{"compound": "a-InGaO (In:Ga = 2:1)", "system": "O atom (bonded to 4 In; 3.71 Å from the defect) at an O vacancy (charge +2; the missing O was bonded to 2 In and 1 Ga; nearest metals Ga at 1.9 Å, In at 2.5 Å, In at 2.8 Å, In at 3.2 Å and In at 3.6 Å)", "method": "LAK on r2SCAN geometries", "remark": "such values missed their lab check; a learned potential made the glass; includes a lasting rearrangement of the glass", "quadrupole coupling C_Q of ¹⁷O [MHz]": 2.23}
{"compound": "a-In–Ga–Zn–O with cation ratio In:Ga:Zn = 4:1:1", "system": "O atom (neighbours In at 2.09 Å (which has 5 O), In at 2.10 Å (5 O), In at 2.13 Å (5 O), In at 2.26 Å (5 O); 2.72 Å from the defect) at an O vacancy (charge 0; the missing O was bonded to 3 In and 2 Zn; nearest metals In at 1.5 Å, In at 2.3 Å, In at 2.4 Å, Zn at 2.4 Å and Zn at 2.5 Å)", "method": "DFT-r2SCAN", "remark": "such values missed their lab check; a learned potential made the glass", "quadrupole coupling C_Q of ¹⁷O [MHz]": 2.84, "field-gradient asymmetry η": 0.20}
{"compound": "a-GaZnO (Ga:Zn = 5:1)", "system": "O atom (bonded to 3 Ga; 3.54 Å from the defect) at interstitial H (charge +1; as a hydroxyl; nearest metals Ga at 2.5 Å, Ga at 2.6 Å, Ga at 3.1 Å, Ga at 3.4 Å and Ga at 3.5 Å)", "method": "LAK on r2SCAN geometries", "remark": "such values missed their lab check; a learned potential made the glass", "quadrupole coupling C_Q of ¹⁷O [MHz]": 5.36}
{"compound": "a-In–Ga–Zn–O with cation ratio In:Ga:Zn = 1:2:1", "system": "O atom (neighbours Ga at 1.86 Å (which has 5 O), Ga at 1.87 Å (4 O), Zn at 1.92 Å (4 O); 3.73 Å from the defect) at interstitial H (charge -1; as H on metal; nearest metals Zn at 1.6 Å, Ga at 1.9 Å, Ga at 3.0 Å, Ga at 3.1 Å and Ga at 3.2 Å)", "method": "HSE06 on r2SCAN geometries", "remark": "such values missed their lab check; a learned potential made the glass; usually not the lowest form at this charge; the sign means little, as η is near 1", "quadrupole coupling C_Q of ¹⁷O [MHz]": 4.59, "field-gradient asymmetry η": 0.87}
{"compound": "amorphous In-Ga-Zn oxide (In:Ga:Zn = 3:2:1)", "system": "O atom (bonded to 2 In and 1 Ga at 1.87 to 2.37 Å), defect-free, quenched sample 6", "method": "DFT-r2SCAN", "remark": "such values missed their lab check; a learned potential made the glass", "quadrupole coupling C_Q of ¹⁷O [MHz]": 4.12, "field-gradient asymmetry η": 0.21}
{"compound": "a-InGaO (In:Ga = 1:2)", "system": "O atom (bonded to 2 In and 2 Ga; 3.81 Å from the defect) at an O vacancy with two H 3.5 and 4.1 Å away (charge 0; as two H on metals; the missing O was bonded to 1 In and 2 Ga; the metals nearest to the vacant site are Ga at 2.0 Å, In at 2.0 Å, Ga at 2.3 Å, In at 3.0 Å and In at 3.5 Å)", "method": "LAK on r2SCAN geometries", "remark": "such values missed their lab check; a learned potential made the glass", "quadrupole coupling C_Q of ¹⁷O [MHz]": 0.95}
{"compound": "a-InGaO (In:Ga = 1:5)", "system": "O atom (bonded to 2 In and 1 Ga; 3.02 Å from the defect) at an O vacancy holding one H (charge +1; as H on metal; the missing O was bonded to 3 Ga; nearest metals Ga at 1.7 Å, Ga at 2.1 Å, Ga at 2.2 Å, Ga at 3.4 Å and Ga at 3.6 Å)", "method": "LAK on r2SCAN geometries", "remark": "such values missed their lab check; a learned potential made the glass; the structure isn't a minimum in HSE06; the sign means little, as η is near 1", "quadrupole coupling C_Q of ¹⁷O [MHz]": 4.37}
{"compound": "a-InZnO (In:Zn = 5:1)", "system": "O atom (bonded to 3 In; 3.53 Å from the defect) at interstitial H (charge +1; as a hydroxyl; nearest metals Zn at 2.5 Å, In at 2.6 Å, In at 2.7 Å, In at 2.9 Å and In at 3.1 Å)", "method": "HSE06 on r2SCAN geometries", "remark": "such values missed their lab check; a learned potential made the glass", "quadrupole coupling C_Q of ¹⁷O [MHz]": 3.39}
{"compound": "a-GaZnO (Ga:Zn = 1:1)", "system": "O atom (bonded to 3 Ga at 1.84 to 1.99 Å), non-defective cell, melt-quench realization 7", "method": "DFT-r2SCAN", "remark": "such values missed their lab check; a learned potential made the glass", "quadrupole coupling C_Q of ¹⁷O [MHz]": 4.03, "field-gradient asymmetry η": 0.69}
{"compound": "a-InZnO (In:Zn = 1:5)", "system": "O atom (bonded to 2 In and 2 Zn; 3.03 Å from the defect) at interstitial H (charge -1; as a hydroxyl; nearest metals Zn at 2.3 Å, Zn at 2.3 Å, Zn at 2.5 Å, Zn at 2.5 Å and In at 2.6 Å)", "method": "LAK on r2SCAN geometries", "remark": "such values missed their lab check; a learned potential made the glass; it may ionize in a larger cell; metals trap two of the electrons, and in HSE06 such forms are almost never as stable as charge +1; the sign means little, as η is near 1", "quadrupole coupling C_Q of ¹⁷O [MHz]": -1.44}
{"compound": "amorphous In-Zn oxide (In:Zn = 2:1)", "system": "O atom (bonded to 2 In and 2 Zn; 2.60 Å from the defect) at an O vacancy with one H 2.7 Å away (charge -1; as H on metal; the missing O was bonded to 3 In and 1 Zn; the metals nearest to the vacant site are In at 1.5 Å, In at 2.1 Å, Zn at 2.2 Å, In at 2.4 Å and In at 3.7 Å)", "method": "HSE06 on r2SCAN geometries", "remark": "such values missed their lab check; a learned potential made the glass; it may ionize in a larger cell; metals trap two of the electrons, and in HSE06 such forms are almost never as stable as charge +1", "quadrupole coupling C_Q of ¹⁷O [MHz]": 1.89}
{"compound": "amorphous InGaZnO4 (cooled at 270 K/ps)", "system": "O atom (bonded to 3 Ga; 3.42 Å from the defect) at an O vacancy (charge +2; the missing O was bonded to 1 In and 2 Ga; nearest metals Ga at 2.0 Å, In at 2.1 Å, In at 2.8 Å, Ga at 3.0 Å and Ga at 3.1 Å)", "method": "LAK on r2SCAN geometries", "remark": "such values missed their lab check; a learned potential made the glass", "quadrupole coupling C_Q of ¹⁷O [MHz]": 6.14}
{"compound": "a-InZnO (In:Zn = 1:3)", "system": "O atom (bonded to 1 In and 3 Zn; 3.43 Å from the defect) at interstitial H (charge -1; as a hydroxyl; nearest metals In at 2.4 Å, In at 2.5 Å, Zn at 2.6 Å, Zn at 2.8 Å and In at 3.0 Å)", "method": "HSE06 on r2SCAN geometries", "remark": "such values missed their lab check; a learned potential made the glass; it may ionize in a larger cell; metals trap two of the electrons, and in HSE06 such forms are almost never as stable as charge +1", "quadrupole coupling C_Q of ¹⁷O [MHz]": 1.29}
{"compound": "a-GaZnO (Ga:Zn = 1:5)", "system": "O atom (bonded to 1 Ga and 3 Zn; 3.66 Å from the defect) at interstitial H (charge -1; as a hydroxyl; nearest metals Zn at 2.5 Å, Zn at 2.6 Å, Zn at 2.7 Å, Zn at 2.8 Å and Zn at 2.9 Å)", "method": "LAK on r2SCAN geometries", "remark": "such values missed their lab check; a learned potential made the glass; metals trap two of the electrons, and in HSE06 such forms are almost never as stable as charge +1; includes a lasting rearrangement of the glass; the sign means little, as η is near 1", "quadrupole coupling C_Q of ¹⁷O [MHz]": 3.13}
{"compound": "a-GaZnO (Ga:Zn = 2:1)", "system": "O atom (bonded to 2 Ga and 1 Zn; 3.92 Å from the defect) at interstitial H (charge -1; as a hydroxyl; nearest metals Ga at 2.5 Å, Zn at 2.5 Å, Zn at 2.5 Å, Ga at 3.0 Å and Ga at 3.0 Å)", "method": "LAK on r2SCAN geometries", "remark": "such values missed their lab check; a learned potential made the glass; metals trap two of the electrons; includes a lasting rearrangement of the glass", "quadrupole coupling C_Q of ¹⁷O [MHz]": 4.93}
{"compound": "amorphous In-Ga-Zn oxide (In:Ga:Zn = 2:3:1)", "system": "O atom (bonded to 2 In, 1 Ga and 1 Zn; 2.93 Å from the defect) at interstitial H (charge -1; as a hydroxyl; nearest metals Ga at 2.3 Å, Ga at 2.3 Å, Ga at 2.7 Å, In at 2.8 Å and In at 2.9 Å)", "method": "HSE06 on r2SCAN geometries", "remark": "such values missed their lab check; a learned potential made the glass; metals trap two of the electrons, and in HSE06 such forms are almost never as stable as charge +1", "quadrupole coupling C_Q of ¹⁷O [MHz]": 2.72}